Computed values

Within r²SCAN with HSE06 band edges + a polaron self-interaction correction, a Mg_{Ge} center in α-quartz GeO2 in P3121 is found to have a ZPL of the conduction-band-to-defect transition (initial charge state -1) of 2.06 eV, a relaxation energy E_rel (electron capture, initial charge -1) of 1.13 eV, a mean phonon energy ħω for electron capture at q = -1 of 65 meV, a lower limit of the Huang-Rhys parameter for electron capture at q = -1 of 17.4, a classical energy barrier to non-radiative electron capture by the defect in charge state -1 of 0.20 eV and a spectral width of the emission at T = 300 K (e⁻ capture, initial q = -1) of 0.69 eV.